Task: estimate the RPBE//rev-vdW-DF2 result for the elementary step H2* → 2H* on Mo(110) in the presence of 7.1 CO* per nm² (supercell area of 1.12 nm²).
Answer: activation barrier from the adsorbed reactant 0.13 eV, reverse activation barrier from the separately adsorbed products 0.91 eV, energy of the transition state relative to the gas-phase reactant 0.06 eV and energy of the transition state less that on the clean surface, both relative to the gas 0.19 eV

Q: What does r²SCAN+rVV10//rev-vdW-DF2 give for *C2H4 → *CH2CH + *H on CH*-precovered Ru(0001), 9.8 CH* nm⁻² (supercell area of 1.02 nm²) (remark: the same calculation in rev-vdW-DF2 missed its lab check on clean surfaces' barriers)?
A: The activation barrier from the adsorbed reactant is 0.57 eV, the reverse activation barrier from the separately adsorbed products is 0.83 eV and the energy of the transition state less that on the clean surface, both relative to the gas is 0.69 eV.

Q: What does rev-vdW-DF2 give for CHNH2* → CHNH* + H* on Rh(111) (remark: this method missed its lab check)?
A: The activation barrier from the adsorbed reactant is 1.01 eV.